Calculated properties

compound & symmetry & system & theory & result \\
\hline
Ta$_2$W & I4/mmm, No. 139 & (001) slab, 19.5 Å thin film & HSE06 & workfunction 3.9 eV \\
ScZr$_9$In$_2$ & P4/mmm, No. 123 & - & OFR2 & near-Fermi-level density of states (DOS, window half-width ≈ 0.4 eV) 1.120 states/eV per atom \\